Calculated properties

When AlMe3 adsorbed on bare tetragonal SrTiO3(001), TiO2-ended (coverage 0.83 per nm², intact) is calculated with r2SCAN+rVV10 (remark: the real surface's reconstruction is left out; at best metastable, as a reacted form is lower in r2SCAN+rVV10), the E_def(surface) is 0.67 eV, the molecular deformation energy on adsorption is 1.36 eV, the interaction energy of adsorbate and substrate frozen in their adsorbed geometries is -4.49 eV and the adsorption energy contribution from nonlocal vdW correlation is -0.46 eV.